Simulation summary

| Crystal | Space group | Case | Theory | Remark | ΔE$_{sub}$ [eV] |
|---|---|---|---|---|---|
| Cs2VF6 | Fm-3m | Sb substituting for V, 1 in 4 | PBEsol | - | 3.73 |
| Bi$_2$Sb$_2$S$_3$ | R-3m, No. 166 | Sn$_{Sb}$, site fraction 1/8 | SCAN+rVV10 | - | 0.52 |
| SrCaBi6 | P4/mmm | Ge substituting for Bi (next to 8 Bi and 4 Sr), 1 in 24 | MACE-MPA-0 (machine-learned potential) | - | 0.49 |
| VRh | P4/mmm | Hf substituting for V, 1 in 16 | HSE06 | doubtful: it includes the strain energy of another functional's geometry | -0.87 |
| Nb$_2$Ti$_3$C$_2$N$_3$ | I4/mmm, No. 139 | P$_{N}$ (next to 2 Nb and 4 Ti), site fraction 1/15 | r²SCAN+D3(BJ)-ATM | - | 3.05 |
| scheelite-type MoBaO$_4$ | - | Rh$_{Mo}$, site fraction 1/4 | HSE06 | - | 8.58 |
| Zr3GeO8 | I-42m | La substituting for Zr (8-fold site), 1 in 12 | PBEsol | - | 3.08 |
| H-phase AlTi$_2$N | - | Li$_{Al}$, site fraction 1/8 | LDA | doubtful: it includes the strain energy of another functional's geometry | 1.67 |
| quartz (SiO$_2$) | P3$_2$21, No. 154 | Yb$_{Si}$, site fraction 1/9 | PET-OMat-S (machine-learned potential) | - | 1.18 |
| Zr$_3$Hf$_4$N$_8$ | C2/m, No. 12 | Sc$_{Zr}$ (site 2 of 2), site fraction 1/6 | PBEsol | doubtful | -0.31 |
| Nb$_2$C | P-3m1, No. 164 | Sb$_{Nb}$, site fraction 1/18 | r²SCAN-L | doubtful: it includes the strain energy of another functional's geometry | 3.02 |
| VScO$_4$ | C2/c, No. 15 | Bi$_{V}$, site fraction 1/4 | r²SCAN+D3(BJ)-ATM | - | 6.58 |
| PdNb$_2$Si$_2$ | P4/mbm, No. 127 | Hf$_{Nb}$, site fraction 1/12 | PBEsol | - | -0.55 |
| Cu$_3$Si | Pmmn, No. 59 | Ag$_{Cu}$ (site 1 of 2), site fraction 1/24 | HSE06 | doubtful: it includes the strain energy of another functional's geometry | 0.70 |
| LiNbO3-type ZnGeO$_3$ | R3c, No. 161 | Mn$_{Zn}$, site fraction 1/8 | r²SCAN | - | -0.51 |
| delafossite InAgO$_2$ | R-3m, No. 166 | Se$_{In}$, site fraction 1/7 | rSCAN | doubtful: it includes the strain energy of another functional's geometry | 5.05 |